Simulation summary

MoSi₂ (space group I4/mmm, No. 139), V_Mo–S complex, S adjacent to 5 Si, relative to the defect-free crystal and gas-phase S₂, pure Mo as reservoir for the removed Mo | r2SCAN+rVV10 on rescaled r2SCAN geometries (remark: not checked against measurements; vacancy energies converge slowly with the cell's size in this crystal) | solution energy (without zero-point energy) 4.97 eV | solution energy (with zero-point energy from r2SCAN) 5.00 eV
interstitial Ti in amorphous Si₃N₄, charge state +4, EF at midgap, averaged over the lowest-energy site of each cell | HSE06 on r2SCAN geometries (remark: not checked against measurements; a learned potential made the glass; the guest binds to a flaw of the glass in some cells) | solution energy (against a free Ti atom) -1.70 eV
MoC (space group P-6m2, No. 187), substitutional manganese impurity at the molybdenum site | RPBE on r2SCAN geometries (remark: not checked against measurements) | solution energy (against bulk Mn and bulk Mo) 0.98 eV
NiSi (space group Pnma), Rh on Ni's site, rich limits set by the pure elements or spontaneous vacancies, ignoring other compounds | optB86b-vdW on r2SCAN geometries (remark: not checked against measurements) | solution energy (Ni-rich, Rh from bulk Rh) -0.55 eV | solution energy (Si-rich, Rh from bulk Rh) -1.53 eV
amorphous Zr2Al2O7, one H2 molecule, at one cell's lowest site, centred 2.26 Å from the nearest atom of the undisturbed glass, closest contact H to O 2.01 Å | rev-vdW-DF2 on r2SCAN+rVV10 geometries (remark: not checked against measurements; a learned potential made the glass; for the intact gas, which may also react with the glass) | solution energy (from the free gas, negative if bound) 0.20 eV
RuAl (space group Pm-3m, No. 221), substitutional antimony impurity at the aluminum site, chemical-potential range limited by precipitation of the pure elements or by vacancies forming spontaneously, without other compounds as competing phases | optB86b-vdW on r2SCAN geometries (remark: not checked against measurements) | solution energy (Ru-rich, Sb from bulk Sb) -0.19 eV | solution energy (Al-rich, Sb from bulk Sb) 1.06 eV
CoSi₂ (space group Fm-3m, No. 225), indium in an interstitial position | r2SCAN (remark: not checked against measurements; it pushes an atom of Si off its site) | solution energy (against bulk In) 3.38 eV
W (space group Pm-3n), Br trapped at a vacancy, the lowest of the inequivalent W sites, Br next to 10 W, including the vacancy's formation, Br taken from HBr with release of H2 | r2SCAN+rVV10 on rescaled r2SCAN geometries (remark: not checked against measurements) | solution energy (without zero-point energy) 5.48 eV | solution energy (with zero-point energy from r2SCAN) 5.49 eV
ZrN (space group Fm-3m), Sb on Zr's site | r2SCAN (remark: not checked against measurements) | solution energy (against bulk Sb and bulk Zr) 7.36 eV
HfN (space group Fm-3m, No. 225), substitutional iridium impurity at the nitrogen site, chemical-potential range limited by precipitation of the pure elements or by vacancies forming spontaneously, without other compounds as competing phases | optB86b-vdW on r2SCAN geometries (remark: not checked against measurements) | solution energy (Hf-rich, Ir from bulk Ir) 3.28 eV | solution energy (N-rich, Ir from bulk Ir) 4.94 eV
NiAl (space group Pm-3m), Be on Al's site, rich limits set by the pure elements or spontaneous vacancies, ignoring other compounds | optB86b-vdW on r2SCAN geometries (remark: not checked against measurements) | solution energy (Ni-rich, Be from bulk Be) -0.55 eV | solution energy (Al-rich, Be from bulk Be) 0.51 eV
Ru₂Al₃ (space group I4/mmm, No. 139), substitutional osmium impurity at the aluminum site, most stable of the symmetry-inequivalent sites | PBEsol on r2SCAN geometries (remark: not checked against measurements) | solution energy (against bulk Os and bulk Al) 2.58 eV
La₂Si₂O₇ glass, one N2 molecule, most stable site in a single supercell, center 2.28 Å from the nearest unperturbed host atom, shortest guest–host distance d(N–O) = 2.63 Å | rev-vdW-DF2 on r2SCAN+rVV10 geometries (remark: not checked against measurements; a learned potential made the glass; bonds of the glass change) | solution energy (from the free gas, negative if bound) 0.32 eV
Nb₄N₃ (space group I4/mmm, No. 139), substitutional tin impurity at the nitrogen site, most favorable crystallographically distinct site, rich conditions limited only by the pure elements or spontaneous vacancies, no other intermetallics or compounds included | optB86b-vdW on r2SCAN geometries (remark: not checked against measurements) | solution energy (Nb-rich, Sn from bulk Sn) 7.06 eV | solution energy (N-rich, Sn from bulk Sn) 9.74 eV
TiC (space group Fm-3m, No. 225), V_Ti–F complex, F at Ti vacancy, 5 Ti and 2 C neighbours, host C displaced off lattice sites, vacancy formation included, F from HF releasing H₂, elemental Ti reference | RPBE on rescaled r2SCAN geometries (remark: not checked against measurements) | solution energy (without zero-point energy) 4.14 eV | solution energy (with zero-point energy from r2SCAN) 4.09 eV
Ti (space group P6₃/mmc, No. 194), chromium in an interstitial position | RPBE on r2SCAN geometries (remark: not checked against measurements) | solution energy (against bulk Cr) 2.06 eV
VSi2 (space group P6222), interstitial F, most stable site, F next to 1 Si and 2 V, F taken from F2 gas | r2SCAN (remark: not checked against measurements) | solution energy (without zero-point energy) 1.39 eV | solution energy (with zero-point energy) 1.44 eV
Ni₂Si (space group Pnma, No. 62), substitutional zirconium impurity at the silicon site, chemical-potential range limited by precipitation of the pure elements or by vacancies forming spontaneously, without other compounds as competing phases | PBEsol on r2SCAN geometries (remark: not checked against measurements) | solution energy (Ni-rich, Zr from bulk Zr) -0.47 eV | solution energy (Si-rich, Zr from bulk Zr) 1.40 eV
Mo3Si (space group Pm-3n), Ti on Mo's site, rich limits set by the pure elements or spontaneous vacancies, ignoring other compounds | r2SCAN (remark: not checked against measurements) | solution energy (Mo-rich, Ti from bulk Ti) -0.94 eV | solution energy (Si-rich, Ti from bulk Ti) -1.38 eV
Ta (space group Im-3m, No. 229), substitutional scandium impurity | r2SCAN (remark: not checked against measurements) | solution energy (against bulk Sc) 0.90 eV
interstitial Mo in amorphous Sc₂O₃, charge state +5, EF at midgap, averaged over the lowest-energy site of each cell | PBEsol on r2SCAN geometries (remark: not checked against measurements; a learned potential made the glass) | solution energy (against bulk Mo) -0.39 eV | solution energy (against a free Mo atom) -7.51 eV
NbN (space group P-6m2, No. 187), substitutional lanthanum impurity at the niobium site | RPBE on r2SCAN geometries (remark: not checked against measurements) | solution energy (against bulk La and bulk Nb) 3.72 eV
PtAl₂ (space group Fm-3m, No. 225), substitutional silicon impurity at the aluminum site, chemical-potential range limited by precipitation of the pure elements or by vacancies forming spontaneously, without other compounds as competing phases | optB86b-vdW on r2SCAN geometries (remark: not checked against measurements) | solution energy (Pt-rich, Si from bulk Si) -0.83 eV | solution energy (Al-rich, Si from bulk Si) 0.49 eV
RhSi (space group Pnma, No. 62), substitutional niobium impurity at the rhodium site | PBEsol on r2SCAN geometries (remark: not checked against measurements; may not be converged with the cell's size) | solution energy (against bulk Nb and bulk Rh) 1.98 eV
ZrB₂ (space group P6/mmm, No. 191), rhodium in an interstitial position | RPBE on r2SCAN geometries (remark: not checked against measurements; may not be converged with the cell's size; it pushes an atom of B off its site) | solution energy (against bulk Rh) 7.23 eV
Ti₂CN (space group I4₁/amd, No. 141), substitutional vanadium impurity at the titanium site, alloy with an ordered atomic arrangement | optB86b-vdW on r2SCAN geometries (remark: not checked against measurements) | solution energy (against bulk V and bulk Ti) 1.27 eV
Ti2AlC (space group P63/mmc), interstitial Cr | r2SCAN (remark: not checked against measurements) | solution energy (against bulk Cr) 2.00 eV
IrAl (space group Pm-3m, No. 221), substitutional osmium impurity at the iridium site | r2SCAN (remark: not checked against measurements; the ideal crystal is unstable in this method) | solution energy (against bulk Os and bulk Ir) 0.36 eV
Ti2AlN (space group P63/mmc), C trapped at a vacancy of Ti, C next to 3 Al and 3 Ti, including the vacancy's formation, C taken from diamond, removed Ti referred to the pure element | PBEsol on rescaled r2SCAN geometries (remark: not checked against measurements; a site further from the vacancy may bind it more) | solution energy (without zero-point energy) 4.94 eV
Mo₃Al (space group Pm-3n, No. 223), substitutional bismuth impurity at the aluminum site, chemical-potential range limited by precipitation of the pure elements or by vacancies forming spontaneously, without other compounds as competing phases | PBEsol on r2SCAN geometries (remark: not checked against measurements) | solution energy (Mo-rich, Bi from bulk Bi) 1.76 eV | solution energy (Al-rich, Bi from bulk Bi) 2.71 eV
Ta₂AlC (space group P6₃/mmc, No. 194), substitutional platinum impurity at the tantalum site | optB86b-vdW on r2SCAN geometries (remark: not checked against measurements) | solution energy (against bulk Pt and bulk Ta) 1.81 eV
WC (space group P-6m2, No. 187), substitutional beryllium impurity at the tungsten site | r2SCAN (remark: not checked against measurements; may not be converged with the cell's size) | solution energy (against bulk Be and bulk W) 4.70 eV